DFT results

[PET-OMat-S (machine-learned potential)] CoGaGe (F-43m), (110) surface, 11.8 Å film: γ_surf = 1.10 J/m^2